r2SCAN+D3(BJ) gives As on the S site (next to 1 Hf, 1 Sn and 1 Zr) in HfZrSn₂S₈ in C2/m, no. 12 (1/32 substitution) a net spin moment of the cell of 1 μB and a largest spin moment on one atom of 0.422 μB. PBEsol predicts that a CaZnTeO₅(010) slab in C2/c, no. 15 (9.2 Å thick film) has an ionization potential of 6.39 eV. PBEsol gives a neutral S-site vacancy (next to 1 Ta and 2 W) in a sheet of TaW₂SnS₈ (36-atom supercell) a density of states within about 0.4 eV of the Fermi level of 0.362 states/eV per atom. HISS predicts that Ti₃VC₂N₂ in P4/mmm, no. 123 has a density of states within about 0.4 eV of the Fermi level of 0.332 states/eV per atom. vdW-DF-C09 predicts that Hg₆AsP₃Cl₄ in P1, no. 1 has a hole mass (harmonic mean over directions) of 0.353 m_e. PBEsol+D3(BJ) predicts that BaBi₄O₆Cl₂ in I4/mmm, no. 139 has a density of states within about 0.4 eV of the Fermi level of 0.161 states/eV per atom. r2SCAN gives neutral interstitial Cu in Cs₂CaCd₂S₄ in C2/m, no. 12 (36-atom supercell, referenced to the pure elements) a formation energy of 2.23 eV. HSE12s predicts that a Ti₂AgAl₃(11-20) slab in P3m1, no. 156 (7.3 Å thick film) has a calculated band gap of 0.00 eV. LDA predicts that Be₂Sn₂P₃As in C2, no. 5 has a calculated widest gap near the Fermi level of 0.728 eV and a calculated gap between filled and empty levels of 0.728 eV. PBEsol predicts that the (010) surface of PdZn5 in Amm2 (8.4 Å film) has a work function of 4.46 eV. r2SCAN gives Re on the Nb site in A15 Nb₃Te (1/24 substitution) a lattice constant a of 5.258 Å, a mean distance from the doped site to its 14 nearest neighbours of 3.043 Å and a change in volume per atom of -0.653 %. r2SCAN+D3(BJ)-ATM gives a Lu₂TiO₅(001) slab in Cmcm, no. 63 (5.1 Å thick film) an ionization potential of 4.44 eV.